Simulation summary

Formula  Symmetry  Case  Functional  Remark  Net spin moment of the cell [μB]  Largest spin moment on one atom [μB]
RbAlS2  C2  neutral Rb vacancy, 32-atom cell  PBEsol  doubtful  0.115  0.016
nickel gallate  Imma  F incorporated on the O sublattice (F_O) (next to 3 Ga and 1 Ni), 1 out of 16  N12  not the ground state; doubtful: the moment doesn't fit the electron count, so bands are partly filled on this k-mesh  7.194  1.429